Simulation summary

crystal & symmetry & functional & result \\
\hline
Ti2MnCoPt2Al2 & P-4m2 & r2SCAN & ħω_p 1.34 eV; v_F,rms 2.56 ×10⁵ m/s; ρλ 71.8 ×10⁻¹⁶ Ω m²; smallest intraband plasma frequency 0.95 eV; largest principal value of ω_p 1.49 eV; ρλ product along the best axis 58.3 ×10⁻¹⁶ Ω m² \\
monoclinic Y4CuAl & C2/c, monoclinic & r2SCAN & ħω_p 2.09 eV; v_F,rms 2.32 ×10⁵ m/s; ρλ 28.3 ×10⁻¹⁶ Ω m²; smallest intraband plasma frequency 1.39 eV; largest principal value of ω_p 3.03 eV; ρλ product along the best axis 14.2 ×10⁻¹⁶ Ω m² \\
cubic RhGaSn & F-43m, cubic & r2SCAN & ħω_p 7.53 eV; v_F,rms 9.11 ×10⁵ m/s; ρλ 8.11 ×10⁻¹⁶ Ω m² \\
trigonal Sc4Pt2Cu3 & P-3m1, trigonal & r2SCAN & ħω_p 3.47 eV; v_F,rms 3.54 ×10⁵ m/s; ρλ 15.9 ×10⁻¹⁶ Ω m²; smallest intraband plasma frequency 2.93 eV; largest principal value of ω_p 3.71 eV; ρλ product along the best axis 14.3 ×10⁻¹⁶ Ω m² \\
LaY2In & Imm2 & r2SCAN & ħω_p 2.91 eV; v_F,rms 3.51 ×10⁵ m/s; ρλ 21.3 ×10⁻¹⁶ Ω m²; smallest intraband plasma frequency 2.23 eV; largest principal value of ω_p 3.58 eV; ρλ product along the best axis 15.1 ×10⁻¹⁶ Ω m² \\
Sr3Ta2O7 & I4/mmm & r2SCAN & ħω_p 3.60 eV; v_F,rms 5.86 ×10⁵ m/s; ρλ 23.0 ×10⁻¹⁶ Ω m²; smallest intraband plasma frequency 0.93 eV; largest principal value of ω_p 4.35 eV; ρλ product along the best axis 15.7 ×10⁻¹⁶ Ω m² \\
cubic MgNiRuSn & F-43m, cubic & r2SCAN & ħω_p 4.55 eV; v_F,rms 5.07 ×10⁵ m/s; ρλ 14.1 ×10⁻¹⁶ Ω m² \\
hexagonal TaNiZn & P-62m, hexagonal & r2SCAN & ħω_p 3.81 eV; v_F,rms 4.14 ×10⁵ m/s; ρλ 14.5 ×10⁻¹⁶ Ω m²; smallest intraband plasma frequency 1.74 eV; largest principal value of ω_p 6.13 eV; ρλ product along the best axis 5.92 ×10⁻¹⁶ Ω m² \\
monoclinic Y6As3PSe2 & C2/m, monoclinic & r2SCAN & ħω_p 4.12 eV; v_F,rms 7.89 ×10⁵ m/s; ρλ 23.4 ×10⁻¹⁶ Ω m²; smallest intraband plasma frequency 3.99 eV; largest principal value of ω_p 4.25 eV; ρλ product along the best axis 21.9 ×10⁻¹⁶ Ω m² \\
L12 LaPb3 & Pm-3m & r2SCAN & ħω_p 6.44 eV; v_F,rms 8.58 ×10⁵ m/s; ρλ 11.3 ×10⁻¹⁶ Ω m² \\
orthorhombic Sc2Ni3Zn4 & Fmmm, orthorhombic & r2SCAN & ħω_p 3.68 eV; v_F,rms 4.25 ×10⁵ m/s; ρλ 17.2 ×10⁻¹⁶ Ω m²; smallest intraband plasma frequency 2.59 eV; largest principal value of ω_p 5.05 eV; ρλ product along the best axis 9.91 ×10⁻¹⁶ Ω m² \\
trigonal BaCaAu2Ge2 & P-3m1, trigonal & r2SCAN & ħω_p 3.42 eV; v_F,rms 5.03 ×10⁵ m/s; ρλ 22.5 ×10⁻¹⁶ Ω m²; smallest intraband plasma frequency 3.01 eV; largest principal value of ω_p 3.61 eV; ρλ product along the best axis 20.9 ×10⁻¹⁶ Ω m² \\
rutile PdO2 & - & r2SCAN & ħω_p 3.04 eV; v_F,rms 2.37 ×10⁵ m/s; ρλ 15.3 ×10⁻¹⁶ Ω m²; smallest intraband plasma frequency 2.92 eV; largest principal value of ω_p 3.27 eV; ρλ product along the best axis 12.8 ×10⁻¹⁶ Ω m² \\
orthorhombic CaZnGa2 & Cmcm, orthorhombic & r2SCAN & ħω_p 4.41 eV; v_F,rms 6.52 ×10⁵ m/s; ρλ 17.6 ×10⁻¹⁶ Ω m²; smallest intraband plasma frequency 4.23 eV; largest principal value of ω_p 4.55 eV; ρλ product along the best axis 16.7 ×10⁻¹⁶ Ω m² \\
SrSc2In9 & P4/mmm & r2SCAN & ħω_p 5.20 eV; v_F,rms 7.11 ×10⁵ m/s; ρλ 14.1 ×10⁻¹⁶ Ω m²; smallest intraband plasma frequency 5.17 eV; largest principal value of ω_p 5.27 eV; ρλ product along the best axis 13.8 ×10⁻¹⁶ Ω m² \\
hexagonal NbWIr6 & P-6m2, hexagonal & r2SCAN & ħω_p 4.79 eV; v_F,rms 5.53 ×10⁵ m/s; ρλ 12.8 ×10⁻¹⁶ Ω m²; smallest intraband plasma frequency 4.46 eV; largest principal value of ω_p 5.38 eV; ρλ product along the best axis 10.3 ×10⁻¹⁶ Ω m² \\
tetragonal Ca2Ir4ZnGa3 & P-4m2, tetragonal & r2SCAN & ħω_p 3.36 eV; v_F,rms 4.62 ×10⁵ m/s; ρλ 22.3 ×10⁻¹⁶ Ω m²; smallest intraband plasma frequency 2.33 eV; largest principal value of ω_p 3.78 eV; ρλ product along the best axis 18.2 ×10⁻¹⁶ Ω m² \\
ZrVP & Pnma & r2SCAN & ħω_p 2.71 eV; v_F,rms 3.14 ×10⁵ m/s; ρλ 22.5 ×10⁻¹⁶ Ω m²; smallest intraband plasma frequency 2.50 eV; largest principal value of ω_p 2.84 eV; ρλ product along the best axis 20.0 ×10⁻¹⁶ Ω m² \\
tetragonal Y2Cu2Zn & P4/mbm, tetragonal & r2SCAN & ħω_p 4.23 eV; v_F,rms 3.96 ×10⁵ m/s; ρλ 12.3 ×10⁻¹⁶ Ω m²; smallest intraband plasma frequency 3.67 eV; largest principal value of ω_p 5.16 eV; ρλ product along the best axis 8.64 ×10⁻¹⁶ Ω m² \\
monoclinic TiNb2Te4 & C2/m, monoclinic & r2SCAN & ħω_p 1.85 eV; v_F,rms 2.68 ×10⁵ m/s; ρλ 40.8 ×10⁻¹⁶ Ω m²; smallest intraband plasma frequency 1.33 eV; largest principal value of ω_p 2.13 eV; ρλ product along the best axis 32.5 ×10⁻¹⁶ Ω m² \\
NiCrCl6 & P-31m & r2SCAN+U+rVV10 & ħω_p 1.43 eV; v_F,rms 1.81 ×10⁵ m/s; ρλ 46.2 ×10⁻¹⁶ Ω m²; smallest intraband plasma frequency 1.19 eV; largest principal value of ω_p 1.81 eV; ρλ product along the best axis 32.0 ×10⁻¹⁶ Ω m² \\
tetragonal LaNiRhIn2 & P4/nmm, tetragonal & r2SCAN & ħω_p 3.53 eV; v_F,rms 4.19 ×10⁵ m/s; ρλ 17.9 ×10⁻¹⁶ Ω m²; smallest intraband plasma frequency 2.98 eV; largest principal value of ω_p 3.77 eV; ρλ product along the best axis 15.6 ×10⁻¹⁶ Ω m² \\
orthorhombic Ba2Ir3Sn5 & Ibam, orthorhombic & r2SCAN & ħω_p 2.48 eV; v_F,rms 3.58 ×10⁵ m/s; ρλ 30.5 ×10⁻¹⁶ Ω m²; smallest intraband plasma frequency 2.22 eV; largest principal value of ω_p 2.72 eV; ρλ product along the best axis 26.8 ×10⁻¹⁶ Ω m² \\
orthorhombic YTaC2 & Pnma, orthorhombic & r2SCAN & ħω_p 2.81 eV; v_F,rms 4.13 ×10⁵ m/s; ρλ 27.5 ×10⁻¹⁶ Ω m²; smallest intraband plasma frequency 2.30 eV; largest principal value of ω_p 3.52 eV; ρλ product along the best axis 19.6 ×10⁻¹⁶ Ω m² \\
tetragonal Ca5PtAg4 & P4/mmm, tetragonal & r2SCAN & ħω_p 5.51 eV; v_F,rms 6.60 ×10⁵ m/s; ρλ 12.2 ×10⁻¹⁶ Ω m²; smallest intraband plasma frequency 5.48 eV; largest principal value of ω_p 5.57 eV; ρλ product along the best axis 12.1 ×10⁻¹⁶ Ω m² \\
tetragonal Ca2Ag3InGe4 & P-4m2, tetragonal & r2SCAN & ħω_p 4.30 eV; v_F,rms 7.76 ×10⁵ m/s; ρλ 22.2 ×10⁻¹⁶ Ω m²; smallest intraband plasma frequency 1.89 eV; largest principal value of ω_p 5.10 eV; ρλ product along the best axis 16.3 ×10⁻¹⁶ Ω m² \\
orthorhombic YTi2Sn & Cmcm, orthorhombic & r2SCAN & ħω_p 1.99 eV; v_F,rms 2.70 ×10⁵ m/s; ρλ 35.8 ×10⁻¹⁶ Ω m²; smallest intraband plasma frequency 1.57 eV; largest principal value of ω_p 2.42 eV; ρλ product along the best axis 23.9 ×10⁻¹⁶ Ω m² \\
orthorhombic NbVMo2 & Pmma, orthorhombic & r2SCAN & ħω_p 7.15 eV; v_F,rms 7.04 ×10⁵ m/s; ρλ 7.32 ×10⁻¹⁶ Ω m²; smallest intraband plasma frequency 5.95 eV; largest principal value of ω_p 7.93 eV; ρλ product along the best axis 6.05 ×10⁻¹⁶ Ω m² \\
monoclinic PdPtBi6 & C2/m, monoclinic & r2SCAN+rVV10 & ħω_p 3.44 eV; v_F,rms 5.18 ×10⁵ m/s; ρλ 23.8 ×10⁻¹⁶ Ω m²; smallest intraband plasma frequency 3.40 eV; largest principal value of ω_p 3.46 eV; ρλ product along the best axis 23.4 ×10⁻¹⁶ Ω m² \\
CeSb & Fm-3m & r2SCAN+rVV10 & ħω_p 1.01 eV; v_F,rms 1.79 ×10⁵ m/s; ρλ 173 ×10⁻¹⁶ Ω m² \\
orthorhombic Zr6AsS2 & Pnnm, orthorhombic & r2SCAN & ħω_p 2.04 eV; v_F,rms 2.19 ×10⁵ m/s; ρλ 28.3 ×10⁻¹⁶ Ω m²; smallest intraband plasma frequency 1.63 eV; largest principal value of ω_p 2.55 eV; ρλ product along the best axis 19.1 ×10⁻¹⁶ Ω m² \\
WFe2B4 & Immm & r2SCAN & ħω_p 3.65 eV; v_F,rms 3.76 ×10⁵ m/s; ρλ 14.6 ×10⁻¹⁶ Ω m²; smallest intraband plasma frequency 2.98 eV; largest principal value of ω_p 4.16 eV; ρλ product along the best axis 10.6 ×10⁻¹⁶ Ω m² \\